Formula; Symmetry; Case; Method; Remark; Result
Ge3Sn11; R3m; -; AM05; -; density of states within about 0.4 eV of the Fermi level 0.115 states/eV per atom
InB5Sb6; P3m1; -; EV93; -; density of states within about 0.4 eV of the Fermi level 0.227 states/eV per atom
Ti3C2As; P63/mmc; -; vdW-DF3-opt1; -; density of states within about 0.4 eV of the Fermi level 0.437 states/eV per atom
CaYbCo4Ge4; Cmmm; -; rev-vdW-DF2; -; "density of states within about 0.4 eV of the Fermi level 0.564 states/eV per atom; energy of mixing from YbCo2Ge2 and CaCo2Ge2 in the I4/mmm structure 0.552 meV/atom"
SrCu2O3; Cmmm; -; mBEEF; -; density of states within about 0.4 eV of the Fermi level 0.295 states/eV per atom
CdIr3; Imm2; -; DFT-PBEsol; -; "density of states within about 0.4 eV of the Fermi level 0.724 states/eV per atom; highest zone-centre vibration of the computed cell 231.9 cm⁻¹"
WTiSe3Te; P3m1; -4.5% biaxial strain in the (0001) plane, other dimensions held; rVV10; -; "density of states within about 0.4 eV of the Fermi level 0.445 states/eV per atom; energy relative to the unstrained cell 45.86 meV/atom; mean in-plane stress, positive in tension -7.532 GPa"
Ba4Co2Ag2CN; I4/mmm; -; HISS; -; density of states within about 0.4 eV of the Fermi level 0.358 states/eV per atom
Ba2EuCaMg2; I4/mmm; -; AM05+U; not the ground state; "density of states within about 0.4 eV of the Fermi level 1.119 states/eV per atom; spin polarisation near the Fermi level 3.68 %; largest spin moment on one atom 6.825 μB"
V3In; P4/mmm; -; r²SCAN-L; -; density of states within about 0.4 eV of the Fermi level 0.828 states/eV per atom
Au6Zn2Cu; P-1; -; DFT (LDA); -; density of states within about 0.4 eV of the Fermi level 0.273 states/eV per atom
Ta2PdRu5Si4; I4/mmm; -; DFT-r2SCAN; -; "density of states within about 0.4 eV of the Fermi level 0.415 states/eV per atom; highest zone-centre vibration of the computed cell 402.8 cm⁻¹"
YSi2 (yttrium disilicide); Fddd; -; rev-vdW-DF2; -; density of states within about 0.4 eV of the Fermi level 0.440 states/eV per atom
WMo2O8; P-3m1; -; DFT (LDA); -; density of states within about 0.4 eV of the Fermi level 0.275 states/eV per atom
Zr4CoNi; I422; -; mBEEF; -; density of states within about 0.4 eV of the Fermi level 1.118 states/eV per atom
MoWPt10; C2/m; -; AM05; -; density of states within about 0.4 eV of the Fermi level 0.993 states/eV per atom